Calculated properties

Li2MnFeO4 in C2/c by PBE+U => cell volume per atom 9.5 Å³ per atom